First-principles data

With N12, we obtain for a neutral lithium interstitial (Liᵢ) in Cs₃Li₂Br₅ (No. 44) (supercell of 30 atoms) (remark: doubtful) a net spin moment of the cell of 0.340 μB and a largest spin moment on one atom of 0.018 μB.